DFT results

1. YCoAl5 (P4/mmm), element: Al: PBEsol, harmonic Al RMS thermal displacement per Cartesian direction at 298 K from PBEsol 0.085 Å